{"compound": "antipolar o-Hf₀.₅Zr₀.₅O₂ (001) film (Pbca, freestanding, 5 cation layers thick)", "system": "indexed on a 10.0 × 5.2 × 5.1 Å cell, Hf and Zr in alternate planes, bare", "method": "r²SCAN+rVV10", "remark": "not checked against measurements", "mean nearest-neighbor cation–anion distance in cation layer 1 from the surface (two-face average) [Å]": 2.059, "mean nearest-neighbor cation–anion distance in cation layer 2 from the surface (two-face average) [Å]": 2.139, "mean nearest-neighbor cation–anion distance in cation layer 3 from the surface (two-face average) [Å]": 2.142}
{"compound": "a free-standing (101) film of 4 cation layers cut from polar orthorhombic (Pca21) HfO2", "system": "polar axis c, 1×2 cell, with 1 × (O²⁻ added on the positive face and O²⁻ taken off on the negative face) per 73 Å² cell", "method": "r²SCAN+rVV10", "remark": "not checked against measurements; it may have no barrier to the lower form; only metastable", "⟨d_bond⟩ in cation layer 1 from the P+ face [Å]": 2.046, "⟨d_bond⟩ in cation layer 2 from the P+ face [Å]": 2.136, "⟨d_bond⟩ in cation layer 3 from the P+ face [Å]": 2.129, "⟨d_bond⟩ in cation layer 4 from the P+ face [Å]": 2.060}
{"compound": "unsupported 8-cation-layer (001) slab cleaved from ferroelectric o-ZrO₂ (Pca21)", "system": "polar axis c, bare, faces named by its polarization as cut", "method": "r²SCAN+rVV10", "remark": "not checked against measurements; the film left that phase as it relaxed, and what it became depends on the search", "⟨d_bond⟩ in cation layer 1 from the P+ face [Å]": 2.065, "⟨d_bond⟩ in cation layer 2 from the P+ face [Å]": 2.126, "⟨d_bond⟩ in cation layer 3 from the P+ face [Å]": 2.137, "⟨d_bond⟩ in cation layer 4 from the P+ face [Å]": 2.139, "⟨d_bond⟩ in cation layer 5 from the P+ face [Å]": 2.139, "⟨d_bond⟩ in cation layer 6 from the P+ face [Å]": 2.135}